The neutral point defect Ge_i in GeSi2 [Pmna] (24-atom simulation cell) was studied in hybrid DFT (HSE06), where its calculated gap between filled and empty levels equals 0.000 eV. The (100) facet of TiCu2 [Cmcm] (15.7 Å thick layer) was studied in HISS, where its density of states within about 0.4 eV of the Fermi level equals 0.535 states/eV per atom. Within DFT (r2SCAN), the point defect Hf_Pd in L12 PdCu3 [Pm-3m] (1/8 substitution) is found to have a density of states within about 0.4 eV of the Fermi level of 0.363 states/eV per atom. Within MACE-MPA-0 (machine-learned potential), the point defect P_N (site 2 of 3) in Ba2VN3 [Cmce] (1/12 substitution) is found to have a substitution energy of 0.84 eV. The neutral point defect Ag_Cu in AgCu4Zn8 [C2/m] (vs. pure elements, 26 atoms/cell) was studied in DFT (r2SCAN), where its formation energy equals 0.66 eV. A sheet of Pd2GeO6 [C2/m] (2-layer slab) was studied in r2SCAN+D3(BJ)-ATM, where its electron affinity equals 6.49 eV. Within HSE06+D3(BJ), a sheet of NbW3S8 [Pm] (2-layer slab) is found to have a density of states within about 0.2 eV of the Fermi level of 0.202 states/eV per atom. The (100) facet of ScCoBN [P4/nmm] (8.2 Å thick layer) was studied in hybrid DFT (HSE06), where its calculated band gap equals 0.00 eV. The (11-20) facet of indium sesquioxide [R-3] (11.1 Å thick layer) was studied in hybrid DFT (HSE06), where its electron affinity equals 5.29 eV. Experiment gives In2O3 (Ia-3) an electron affinity of 4.5 eV. The point defect As_Se in WSeTe [Pmmn] (1/8 substitution) was studied in rVV10, where its substitution energy equals 1.23 eV. The point defect Cu_Ag in Pd5Au2Ag [Pbam] (1/4 substitution) was studied in r2SCAN+SOC, where its density of states within about 0.4 eV of the Fermi level equals 1.008 states/eV per atom. A neutral Ba vacancy (site 4 of 4) in Ba7Sb4O [C2/m] (36-atom cell) was studied in DFT (PBEsol), where its net spin moment of the cell equals 2 μB and its largest spin moment on one atom equals 0.198 μB. Hf substituting for Bi (site 2 of 3) in Bi3SbSe3Te3 [Cm] (1 in 9) was studied in HSE06+D3(BJ), where its substitution energy equals -1.83 eV. The point defect Br_Se (site 3 of 4) in W3MoS2Se4Te2 [P3m1] (1/12 substitution) was studied in DFT (LDA) (remark: doubtful), where its net spin moment of the cell equals 0.001 μB and its largest spin moment on one atom equals 0.000 μB. Within DFT (r2SCAN), Mg3CdSc6Ag2 [I4mm] is found to have a volume of 21.8 Å³ per atom. Within hybrid DFT (HSE06), the point defect Co_Cr in Tl2Cr2PbO8 [R-3m] (1/4 substitution) is found to have a calculated gap between filled and empty levels of 0.000 eV. A neutral Ca vacancy (11-fold site) in Ca4Ag3Bi8 [P-4m2] (30-atom cell, from the pure elements) was studied in PET-OMAD-S (machine-learned potential), where its formation energy equals 2.61 eV. The (100) facet of VPd2NiGe2 [P21/m] (12.4 Å thick layer) was studied in DFT (LDA), where its work function equals 4.91 eV. Sc10Sb5As3Se2 [Pm] was studied in PET-OMAD-S (machine-learned potential), where its transverse speed of sound in a polycrystal equals 2.856 km/s and its elastic Debye temperature equals 336.4 K. The (101) facet of Y2Sc4Sn3O2 [I4/mmm] (8.5 Å thick layer) was studied in r2SCAN+D3(BJ), where its ionization energy equals 2.90 eV. The point defect Cd_Sb (5-fold site) in Sr2Ir4SnSb3 [C222] (1/9 substitution) was studied in DFT (LDA) (remark: doubtful: it includes the strain energy of another functional's geometry), where its substitution energy equals 1.61 eV. The (100) facet of CaNi4Sb2 [P42/mnm] (11.3 Å thick layer) was studied in PBEsol+DMFT, where its calculated band gap equals 0.00 eV. Within r2SCAN+SOC, the (001) facet of SiSn [I213] (slab thickness 7.1 Å, H-passivated) is found to have an ionization energy of 4.27 eV. The point defect Pb_In in Au2CuIn [I-4m2] (1/9 substitution) was studied in DFT (r2SCAN), where its substitution energy equals 0.98 eV.